Calculated properties

PbO (P63mc) by r2SCAN+rVV10 => formation energy -1.19 eV/atom [lab value: PbO (β (yellow)): formation enthalpy -51.94 kcal/mol (298 K)]
beryllium arsenide (BeAs₂) (P2₁/c), neutral As monovacancy (site 1 of 4), supercell size: 48 atoms by HSE06 hybrid DFT => calculated widest gap near the Fermi level 0.529 eV, calculated gap between filled and empty levels 0.000 eV